Calculated properties

compound & symmetry & method & remark & energy of formation [eV per atom] \\
\hline
zirconium selenide ZrSe & P6_3mc, no. 186 & r²SCAN-L & - & -0.9 \\
BiSb3STe5 & Pm, no. 6 & r²SCAN+rVV10 & - & -0.2 \\
lithium rhodium antimonide Li2RhSb & F-43m, no. 216 & rev-vdW-DF2 & - & -0.4 \\
intermetallic MnPt2Ni9 & P-3m1, no. 164 & r2SCAN & - & -0.1 \\
intermetallic AgAuSn4Bi6 & P1, no. 1 & LDA & doubtful: it includes the strain energy of another functional's geometry & 0.2 \\
BaHSCl & P6_3mc, no. 186 & HSE06 & - & -1.7 \\
palladium germanide Pd3Ge2 & P-3m1, no. 164 & GAM & - & -0.4 \\
Al4SnSiTe2 & I-4, no. 82 & rSCAN & doubtful: it includes the strain energy of another functional's geometry & -0.2 \\
MgSnAsSb & R3m, no. 160 & SevenNet-l3i5 (machine-learned potential) & - & -0.2 \\
intermetallic MgTa2Sn & P4/mmm, no. 123 & optB86b-vdW & - & 0.1 \\
Pt5Ga & P-62m & r²SCAN+D3(BJ) & - & -0.2 \\
TiSiO4 (titanium orthosilicate) & I-4, no. 82 & r2SCAN & - & -3.0 \\
intermetallic Au3Sn2In & P-6m2, no. 187 & HSE06 & doubtful: it includes the strain energy of another functional's geometry & 0.1 \\
B5N2P2Sb & R3m, no. 160 & PBEsol & - & 0.1 \\
intermetallic YCuGa5 & P4/mmm, no. 123 & r²SCAN-L & - & -0.3 \\
Cd3HgS2Te2 & P3m1, no. 156 & AM05 & - & -0.4 \\